* Ca10AlTi8NbSi10O50 (P-1): r2SCAN+rVV10 formation enthalpy -3.36 eV per atom